Calculated properties

Task: estimate the HSE06 ΔSCF on r²SCAN+rVV10 geometries result for a surface Si atom (bonded to Cl and 2 Si, and to S of the adsorbate; 1.9 Å below the adsorbate-free surface's top heavy atom) beside reacted SO2 (inserted into a surface Si-Si bond) on Cl–Si(100)(2×1) with one Si–Cl bond per dimer atom (surface coverage 0.85 nm⁻²) (remark: its lab check passed, but had no case like this; other products may be lower).
Answer: binding energy E_b of the silicon 2p3/2 level with respect to the vacuum level of the surface without adsorbates (calibrated to one measured line) 106.12 eV and Si 2p3/2 chemical shift referenced to the substrate's own Si 2p3/2 line 1.05 eV

Task: estimate the HSE06 ΔSCF on r²SCAN+rVV10 geometries result for a Si atom (in C2H9N2Si; bonded to N and 2 C, and to O of the surface) of the adsorbed product of the step O-SiMe2(NMe2)* + N2H4 → O-SiMe2(NHNH2)* + HNMe2 (earlier: SiMe2(NMe2)2 binds at O-H and loses NMe2 as HNMe2) on α-cristobalite SiO2(101) with 4.9 Q³ silanols/nm² (surface coverage 0.61 nm⁻²) (remark: its lab check passed, but had no case like this; the product may have lower forms).
Answer: binding energy E_b of the silicon 2p3/2 level with respect to the vacuum level of the surface without adsorbates (calibrated to one measured line) 106.98 eV and Si 2p3/2 chemical shift referenced to the substrate's own Si 2p3/2 line -1.71 eV